First-principles data

Task: estimate the detailed balance with unit sticking on optB88-vdW//rev-vdW-DF2 result for BCl3 on the (100) surface of rhodium (remark: the same calculation in rev-vdW-DF2 missed its lab check on binding energies).
Answer: common logarithm of the desorption rate coefficient k_des in s⁻¹ at 200 °C 0.4, common logarithm of the desorption rate coefficient k_des in s⁻¹ at 300 °C 3.1 and common logarithm of the desorption rate coefficient k_des in s⁻¹ at 400 °C 5.0

Task: estimate the detailed balance with unit sticking on rev-vdW-DF2 result for AlI3 on the Al/Cu-terminated η2-CuAl(001) surface, with a the longest and b the shortest cell axis (remark: this method missed its lab check on binding energies).
Answer: common logarithm of the desorption rate coefficient k_des in s⁻¹ at 200 °C -8.8, common logarithm of the desorption rate coefficient k_des in s⁻¹ at 300 °C -4.3 and common logarithm of the desorption rate coefficient k_des in s⁻¹ at 400 °C -1.2

Task: estimate the detailed balance with unit sticking on r2SCAN+rVV10//rev-vdW-DF2 result for CO on the Al-terminated (100) surface of NiAl (remark: the same calculation in rev-vdW-DF2 missed its lab check on binding energies).
Answer: common logarithm of the desorption rate coefficient k_des in s⁻¹ at 200 °C -4.4, common logarithm of the desorption rate coefficient k_des in s⁻¹ at 300 °C -0.7 and common logarithm of the desorption rate coefficient k_des in s⁻¹ at 400 °C 1.9

Q: What does detailed balance with unit sticking on RPBE//rev-vdW-DF2 give for Al(N(CH3)2)2Br adsorbed on Al-terminated D0₂₃-ZrAl3(110) (remark: the same calculation in rev-vdW-DF2 missed its lab check on binding energies)?
A: The common logarithm of the desorption rate coefficient k_des in s⁻¹ at 200 °C is 4.7, the common logarithm of the desorption rate coefficient k_des in s⁻¹ at 300 °C is 7.4 and the common logarithm of the desorption rate coefficient k_des in s⁻¹ at 400 °C is 9.2.